Calculated properties

Calculations on an unsupported 6-cation-layer (100) slab cleaved from ferroelectric o-ZrO2 (Pca21) (polarization along c, H2O adsorbed on both sides, 2 per side per 26 Å² surface cell) with r2SCAN+rVV10 (remark: not checked against measurements; the bare film is only metastable; sensitive to the arrangement of H) yield a change in ionization potential relative to the bare film (from the bulk VBM, averaged over both surfaces) of -1.49 eV.